compound & system & functional & remark & result \\
\hline
adlayer of atomic Si on Si/Ti-terminated C54-TiSi2(131) (axes a < b < c) & in-plane cell area 1.11 nm² & rev-vdW-DF2 & not checked against measurements & mean formation energy per adsorbate (17.2 per nm², against SiH4(g) and H2(g)) -0.20 eV \\
adlayer of MoCp on Mo(110) & in-plane cell area 1.75 nm² & RPBE//rev-vdW-DF2 & not checked against measurements; at best metastable in rev-vdW-DF2; a forced packing, past saturation & mean formation energy per adsorbate (4.6 per nm², against Mo(s), CH4(g) and H2(g)) 7.04 eV \\